Computed values

| compound | symmetry | system | functional | bulk modulus B [GPa] |
|---|---|---|---|---|
| HfFe4Al8 | I4/mmm | at 5 GPa | DFT-PBEsol | 168 |